Computed values

[GGA-PBEsol] monoclinic GeSi3O8 (P2/m): harmonic average of the effective mass of holes over crystal directions = 1.237 m0
[BLYP] BiSc5Se2Te7, 2D sheet: harmonic average of the effective mass of holes over crystal directions = 0.324 m0
[GGA-PBE] calcite-type zinc carbonate, P = 5 GPa: harmonic average of the effective mass of holes over crystal directions = 1.679 m0
[GGA-PBEsol] orthorhombic sodium trisulfide (Cmc21): harmonic average of the effective mass of holes over crystal directions = 1.396 m0
[GGA-PBEsol] Pb2HfTiO6 (P4/mmm), at 1.5 GPa: harmonic average of the effective mass of holes over crystal directions = 0.418 m0
[PBE+D3(BJ)] monoclinic W4S7Se (Pm), uniaxial strain ε = +0.5% along [010]: harmonic average of the effective mass of holes over crystal directions = 0.651 m0, strain energy = 0.272 meV atom⁻¹, uniaxial stress (tension positive) = 1.151 GPa
[r²SCAN] monoclinic HfZrGe2O8 (Pm): harmonic average of the effective mass of holes over crystal directions = 2.356 m0
[GGA-PBEsol] monoclinic Zn3In2GeO8 (Cm): harmonic average of the effective mass of holes over crystal directions = 3.089 m0
[LDA] VCl2 (C2/m), -2% biaxial strain in the (001) plane (remark: doubtful): harmonic average of the effective mass of holes over crystal directions = 8.253 m0
[GLLB-SC] tetragonal SnSi4Ge5 (I-4), uniaxial strain ε = +1.6% along [001]: harmonic average of the effective mass of holes over crystal directions = 0.141 m0
[GGA-PBEsol] trigonal carbon dioxide (P3221) (remark: doubtful): harmonic average of the effective mass of holes over crystal directions = 1.721 m0
[GGA-PBE] monoclinic Sn4Hf3GeN8 (Pm), under biaxial strain of -0.5% in the (100) plane: harmonic average of the effective mass of holes over crystal directions = 0.584 m0
[PBE+D3(BJ)] monoclinic Rb2Ge2Br3I3 (Cm): harmonic average of the effective mass of holes over crystal directions = 0.054 m0
[GGA-PBEsol] rhombohedral NaLiTaNbO6 (R3), under biaxial strain of +1.5% in the (0001) plane: harmonic average of the effective mass of holes over crystal directions = 2.653 m0, strain energy = 2.876 meV atom⁻¹, average in-plane stress (tensile positive) = 2.984 GPa
[PW91] trigonal Cs2PtC2 (P-3m1) (remark: doubtful): harmonic average of the effective mass of holes over crystal directions = 0.390 m0
[GFN1-xTB (tight binding)] hexagonal WMoS4 (P-6m2), uniaxial strain ε = +2% along [11-20] (remark: doubtful: it relaxed to a cell whose proportions differ from the given one's by over 8%): harmonic average of the effective mass of holes over crystal directions = 0.698 m0, strain energy = 3.390 meV atom⁻¹, uniaxial stress (tension positive) = 3.074 GPa
[MS2] tetragonal BVO4 (I-4): harmonic average of the effective mass of holes over crystal directions = 2.520 m0
[rVV10] GePS3 (Pc), on the lattice of SnPS3 (remark: doubtful): harmonic average of the effective mass of holes over crystal directions = 1.380 m0
[r²SCAN+SOC] Hg2ZnTe3 (C2), +1% uniaxial strain along [100], other dimensions held: harmonic average of the effective mass of holes over crystal directions = 0.511 m0
[GLLB-SC] GeSi3 (P2/m), +1% uniaxial strain along [100]: harmonic average of the effective mass of holes over crystal directions = 0.221 m0
[revPBE+D3(BJ)] trigonal InAl3N4 (P3m1): harmonic average of the effective mass of holes over crystal directions = 0.726 m0
[GGA-PBE] orthorhombic tantalum pentoxide (Pmmn): harmonic average of the effective mass of holes over crystal directions = 2.119 m0
[PBE+D3] orthorhombic Ga4P3As (Amm2), P = 6 GPa: harmonic average of the effective mass of holes over crystal directions = 0.199 m0
[LAK] rhombohedral In5Cl9 (R-3c), under biaxial strain of -1.2% in the (0001) plane (remark: doubtful): harmonic average of the effective mass of holes over crystal directions = 2.055 m0